[r2SCAN+rVV10] Pm2TeS2 [P-3m1]: hole effective mass mh* in the (001) plane = 0.63 m_e, c-axis hole effective mass = 0.44 m_e
[r2SCAN] Ti10Ga6C [P-31m] (remark: metallic, and in good metals electrons carry most of the heat): bulk-to-shear modulus ratio = 1.50, longitudinal speed of sound = 6.58 km/s, S-wave velocity VS = 3.91 km/s, vm = 4.33 km/s, TD = 516 K, κ_min = 1.3 W m-1 K-1
[r2SCAN+rVV10] Ba2BiMnS5 [Cmc21]: average atomic basin volume of barium from Bader analysis = 25.8 Å3, average atomic basin volume of bismuth from Bader analysis = 22.7 Å3, average atomic basin volume of manganese from Bader analysis = 12.5 Å3, average atomic basin volume of sulfur from Bader analysis = 30.3 Å3
[r2SCAN] CaAg3In2 [Cmcm]: Ag 4d PDOS per atom integrated over occupied states = 9.8, DOS-weighted average of E − EF over occupied Ag 4d states = -5.11 eV, In 5s PDOS per atom integrated over occupied states = 1.3, DOS-weighted average of E − EF over occupied In 5s states = -5.74 eV, In 5p PDOS per atom integrated over occupied states = 2.6, DOS-weighted average of E − EF over occupied In 5p states = -2.80 eV